Simulation summary

Formula	Space group	System	Theory	Remark	Result
V7Cu	Im-3m	-	DFT (PBEsol)	-	Poisson's ratio (Hill average) 0.370; longitudinal speed of sound in a polycrystal 6.274 km/s; transverse speed of sound in a polycrystal 2.848 km/s; elastic Debye temperature 409.8 K
C1 Ge7	#215	-	DFT (PBEsol)	-	Poisson's ratio (Hill average) 0.255; Vickers hardness (empirical estimate) 7.372 GPa; longitudinal speed of sound in a polycrystal 5.220 km/s; transverse speed of sound in a polycrystal 2.995 km/s; elastic Debye temperature 365.8 K
Ta7Ge	Pm-3	-	DFT (PBEsol)	-	Poisson's ratio (Hill average) 0.310; longitudinal speed of sound in a polycrystal 4.486 km/s; transverse speed of sound in a polycrystal 2.355 km/s; elastic Debye temperature 302.5 K
intermetallic Hf4FeIr3	#139	-	DFT (PBEsol)	doubtful	Poisson's ratio (Hill average) 0.435; longitudinal speed of sound in a polycrystal 3.620 km/s; transverse speed of sound in a polycrystal 1.225 km/s; elastic Debye temperature 162.2 K
cesium palladium hydride (Cs2PdH6)	#225	on the lattice of Rb2PdH6	DFT (PBEsol)	-	Poisson's ratio (Hill average) 0.410; longitudinal speed of sound in a polycrystal 2.743 km/s; transverse speed of sound in a polycrystal 1.072 km/s; elastic Debye temperature 141.4 K
intermetallic CrAu3	#221	-	DFT-LDA	-	Poisson's ratio (Hill average) 0.431; longitudinal speed of sound in a polycrystal 3.545 km/s; transverse speed of sound in a polycrystal 1.234 km/s; elastic Debye temperature 165.6 K
intermetallic WPd12	#204	-	hybrid DFT (HSE06)	-	Poisson's ratio (Hill average) 0.355; longitudinal speed of sound in a polycrystal 4.394 km/s; transverse speed of sound in a polycrystal 2.085 km/s; elastic Debye temperature 280.0 K
As1 Ba4 Te3	#221	on the lattice of Ba4AsSe3	DFT (r2SCAN)	-	Poisson's ratio (Hill average) 0.348
CaPt3Si2	P6/mmm	-	DFT (PBEsol)	-	Poisson's ratio (Hill average) 0.333; longitudinal speed of sound in a polycrystal 4.717 km/s; transverse speed of sound in a polycrystal 2.361 km/s; elastic Debye temperature 308.3 K
CsH (cesium hydride)	#225	on the lattice of RbH	WC	-	Poisson's ratio (Hill average) 0.268; longitudinal speed of sound in a polycrystal 2.729 km/s; transverse speed of sound in a polycrystal 1.536 km/s; elastic Debye temperature 171.1 K
antiperovskite Ni3GaC	-	-	DFT (r2SCAN)	-	Poisson's ratio (Hill average) 0.354; longitudinal speed of sound in a polycrystal 6.164 km/s; transverse speed of sound in a polycrystal 2.932 km/s; elastic Debye temperature 448.3 K
mercury zinc sulfide (Hg3ZnS4)	#38	on the lattice of Hg3ZnSe4	Stillinger-Weber (force field)	-	Poisson's ratio (Hill average) 0.279; longitudinal speed of sound in a polycrystal 3.708 km/s; transverse speed of sound in a polycrystal 2.053 km/s; elastic Debye temperature 227.8 K
tin nickel sulfide (SnNi3S4)	#215	-	DFT (PBEsol)	-	Poisson's ratio (Hill average) 0.295; longitudinal speed of sound in a polycrystal 4.328 km/s; transverse speed of sound in a polycrystal 2.334 km/s; elastic Debye temperature 305.5 K
gadolinium cobalt germanide (GdCoGe3)	#65	-	DFT (r2SCAN)	-	Poisson's ratio (Hill average) 0.250; longitudinal speed of sound in a polycrystal 4.898 km/s; transverse speed of sound in a polycrystal 2.828 km/s; elastic Debye temperature 356.0 K
potassium vanadium nitride (KVN2)	#227	-	DFT (PBEsol)	-	Poisson's ratio (Hill average) 0.370; longitudinal speed of sound in a polycrystal 7.295 km/s; transverse speed of sound in a polycrystal 3.311 km/s; elastic Debye temperature 430.1 K
intermetallic MgY	#221	on the lattice of MgLa	DFT (r2SCAN)	doubtful	Poisson's ratio (Hill average) 0.177
intermetallic HfPt3	#221	on the lattice of CrPt3	rev-vdW-DF2	-	Poisson's ratio (Hill average) 0.310; longitudinal speed of sound in a polycrystal 5.266 km/s; transverse speed of sound in a polycrystal 2.765 km/s; elastic Debye temperature 375.6 K
intermetallic ReMn2Ga	#225	-	DFT (r2SCAN)	-	Poisson's ratio (Hill average) 0.298; longitudinal speed of sound in a polycrystal 6.065 km/s; transverse speed of sound in a polycrystal 3.254 km/s; elastic Debye temperature 469.7 K
CsOsF6	R-3m	-	DFT (PBEsol)	doubtful: two programs disagree under PBEsol	Poisson's ratio (Hill average) 0.323
MnTiF6 (manganese hexafluorotitanate)	#225	-	DFT (PBEsol)	-	Poisson's ratio (Hill average) 0.336; longitudinal speed of sound in a polycrystal 6.488 km/s; transverse speed of sound in a polycrystal 3.225 km/s; elastic Debye temperature 432.9 K
intermetallic FeCo3Al2	#123	-	DFT (PBEsol)	-	Poisson's ratio (Hill average) 0.269; longitudinal speed of sound in a polycrystal 6.974 km/s; transverse speed of sound in a polycrystal 3.920 km/s; elastic Debye temperature 580.1 K
H6 Rb2 Si1	#225	-	hybrid DFT (HSE06)	-	Poisson's ratio (Hill average) 0.261; longitudinal speed of sound in a polycrystal 3.508 km/s; transverse speed of sound in a polycrystal 1.996 km/s; elastic Debye temperature 267.7 K
intermetallic LiZrRhPb	#216	-	optB88-vdW	-	Poisson's ratio (Hill average) 0.311; longitudinal speed of sound in a polycrystal 4.319 km/s; transverse speed of sound in a polycrystal 2.262 km/s; elastic Debye temperature 287.0 K
BaBiO3 (barium bismuthate)	#221	at 2 GPa	DFT-LDA	-	Poisson's ratio (Hill average) 0.285; longitudinal speed of sound in a polycrystal 5.274 km/s; transverse speed of sound in a polycrystal 2.894 km/s; elastic Debye temperature 379.1 K
intermetallic LiCu3	#221	on the lattice of AuCu3	DFT (r2SCAN)	-	Poisson's ratio (Hill average) 0.290; longitudinal speed of sound in a polycrystal 3.780 km/s; transverse speed of sound in a polycrystal 2.056 km/s; elastic Debye temperature 288.9 K
lithium titanium tantalum oxide (Li2Ti3TaO8)	#212	-	DFT (r2SCAN)	-	Poisson's ratio (Hill average) 0.297; longitudinal speed of sound in a polycrystal 6.556 km/s; transverse speed of sound in a polycrystal 3.523 km/s; elastic Debye temperature 528.7 K
intermetallic BaIn3	#221	-	DFT (r2SCAN)	-	Poisson's ratio (Hill average) 0.230; longitudinal speed of sound in a polycrystal 3.134 km/s; transverse speed of sound in a polycrystal 1.855 km/s; elastic Debye temperature 194.4 K
Cd3 Ge1 Te4	#221	-	DFT (PBEsol)	-	Poisson's ratio (Hill average) 0.302; longitudinal speed of sound in a polycrystal 3.571 km/s; transverse speed of sound in a polycrystal 1.901 km/s; elastic Debye temperature 211.8 K
intermetallic ScHfIrCo	#216	-	DFT (PBEsol)	-	Poisson's ratio (Hill average) 0.329; longitudinal speed of sound in a polycrystal 4.619 km/s; transverse speed of sound in a polycrystal 2.332 km/s; elastic Debye temperature 309.6 K
intermetallic HfCrRuAl	#216	-	DFT (PBEsol)	-	Poisson's ratio (Hill average) 0.263; longitudinal speed of sound in a polycrystal 5.621 km/s; transverse speed of sound in a polycrystal 3.188 km/s; elastic Debye temperature 427.6 K
rubidium chromium hydride (Rb3CrH6)	#225	-	N12	-	Poisson's ratio (Hill average) 0.269; longitudinal speed of sound in a polycrystal 3.482 km/s; transverse speed of sound in a polycrystal 1.959 km/s; elastic Debye temperature 252.8 K
lithium calcium hydride (LiCaH3)	#221	-	DFT (PBEsol)	-	Poisson's ratio (Hill average) 0.093; longitudinal speed of sound in a polycrystal 8.338 km/s; transverse speed of sound in a polycrystal 5.587 km/s; elastic Debye temperature 868.7 K